First-principles data

| formula | system | theory | remark | 0 K thermochemical threshold energy [eV] |
|---|---|---|---|---|
| the gas-phase dissociative electron attachment e⁻ + Ni(allyl)(hfac) → Ni(allyl) + hfac⁻ | hfac: hexafluoroacetylacetonato | PBE0-D3(BJ)//ωB97X-D3(BJ) | not checked against measurements | 0.85 |
| gas-phase dissociative ionization e⁻ + Ge(NH2)(dmamp) → Ge(NH2)⁺ + dmamp + 2 e⁻ | dmamp: 1-dimethylamino-2-methyl-2-propoxo | B2GP-PLYP-D3(BJ)//ωB97X-D3(BJ) | not checked against measurements | 11.14 |